DFT results

When Zr at the Pr position in tetragonal BaPr2Sc2O7 [P42/mnm] (defect formation energy minimized over growth conditions) is calculated with r²SCAN with HSE06 band edges, the midgap formation energy is -0.39 eV.
When Ta on the Nb site in rhombohedral Li2TaNbO6 [R3] is calculated with r²SCAN with HSE06 band edges (remark: further charges may be stable; Its formation energy is below zero at every Fermi level, so either the crystal takes up this defect in bulk, or a competing phase that would limit it isn't listed), the transition level ε(+4/0) measured from the VBM is 0.82 eV and the transition level ε(+4/0) measured down from the CBM is 4.28 eV.